Sn$_{2}$Ge$_{2}$TeSe$_{7}$, 2D slab | DFT (LDA) (remark: doubtful: it includes the strain energy of another functional's geometry) | enthalpy of mixing from the two-dimensional end members SnGeSe$_{4}$ and SnGeTe$_{4}$ of the same structure type 14.80 meV atom⁻¹